1. Sr₃Al₂SnO₉ (#164): SevenNet-0 (machine-learned potential) formation energy from the elements -2.50 eV per atom
2. FrAlPo2 (C2/c): PET-MAD-S 1.6 (machine-learned potential) (remark: doubtful: it relaxed to a cell whose proportions differ from the given one's by over 8%) formation energy from the elements -0.67 eV per atom
3. Y₆Sb₅Se (#12): MACE-MPA-0 (machine-learned potential) formation energy from the elements -1.29 eV per atom
4. Mn₂Pt₂Ni₇ (#12): MACE-MPA-0 (machine-learned potential) formation energy from the elements -0.08 eV per atom
5. ZrCu₂Ga (#194): PET-OMat-S (machine-learned potential) formation energy from the elements -0.33 eV per atom
6. VPt₃Zn₂ (#123): MACE-MPA-0 (machine-learned potential) formation energy from the elements -0.57 eV per atom
7. Zr₃Co₂PtAl₃ (#189): DFT (PBEsol) formation energy from the elements -0.73 eV per atom
8. ordered Zr₀.₅Ti₀.₅TaGe (#63): DFT (PBEsol) formation energy from the elements -0.59 eV per atom
9. ordered K₀.₅Na₀.₅C (#62): DFT (PBEsol) formation energy from the elements 0.28 eV per atom
10. Au₂HgSiSTeSe₂ (#8): optPBE-vdW (remark: doubtful: it relaxed to a cell whose proportions differ from the given one's by over 8%) formation energy from the elements -0.13 eV per atom
11. Ru₅Ni₅IrCo (#44): PET-OMat-S (machine-learned potential) formation energy from the elements 0.13 eV per atom
12. Hf₄S (#13): r²SCAN+rVV10 (remark: doubtful: it includes the strain energy of another functional's geometry) formation energy from the elements -0.66 eV per atom
13. Pt₃Ti₂NiAl₉ (#146): SevenNet-l3i5 (machine-learned potential) formation energy from the elements -0.65 eV per atom
14. SrPb4S5 (Immm): DFT (r2SCAN) formation energy from the elements -1.03 eV per atom
15. Fe2Sb2SeS (P-1): MACE-MPA-0 (machine-learned potential) formation energy from the elements -0.30 eV per atom
16. HfZr2SSe3Te2 (Cm): optB88-vdW (remark: doubtful: it includes the strain energy of another functional's geometry) formation energy from the elements -1.36 eV per atom
17. ThNiAl (P-62m): DFT (PBEsol) formation energy from the elements -0.60 eV per atom
18. ordered Ba₀.₂₅Sr₀.₇₅MgAg (#38): DFT (r2SCAN) formation energy from the elements -0.20 eV per atom
19. CdHgAsBr (#51), two-dimensional (2D) nanosheet, number of layers: 1: rVV10 formation energy from the elements -0.31 eV per atom
20. ordered Sr₀.₅Ca₀.₅SeS (#30): DFT (PBEsol) formation energy from the elements -1.38 eV per atom
21. Y₆SiSe₃S₂ (#12): DFT (LDA) (remark: doubtful: it includes the strain energy of another functional's geometry) formation energy from the elements -1.96 eV per atom
22. ordered Hg₀.₂₅Zn₀.₇₅Se₀.₅Te₀.₅ (#160): hybrid DFT (HSE06) formation energy from the elements -0.58 eV per atom
23. Sn₅BiSe₆ (#12): DFT (r2SCAN) formation energy from the elements -0.35 eV per atom
24. Mg₃N₂ (#167): SevenNet-0 (machine-learned potential) formation energy from the elements -0.74 eV per atom [measured: Mg3N2 (Ia-3): formation enthalpy = -460 kJ/mol (298 K)]
25. Mg₂AgF₅ (#63): DFT (PBEsol) formation energy from the elements -2.82 eV per atom
26. Pt₂NiCu₃ (#12): PET-OMat-S (machine-learned potential) formation energy from the elements -0.12 eV per atom
27. ordered PdPtNi₂Si₀.₅Ge₁.₅ (#6): DFT (PBEsol) formation energy from the elements -0.53 eV per atom
28. VCr2Rh5 (I4/mmm): DFT (r2SCAN) (remark: doubtful: it includes the strain energy of another functional's geometry) formation energy from the elements -0.17 eV per atom
29. Ta₅Mo₄ (#139): mBEEF (remark: doubtful: it includes the strain energy of another functional's geometry) formation energy from the elements -0.16 eV per atom
30. Rb₂CdCl₂Br₂ (#139): DFT (PBEsol) formation energy from the elements -1.60 eV per atom
31. CoVS₃ (#11): SevenNet-0 (machine-learned potential) formation energy from the elements -0.70 eV per atom
32. Ta2RuNiSn2 (I-42d): MACE-MPA-0 (machine-learned potential) formation energy from the elements -0.14 eV per atom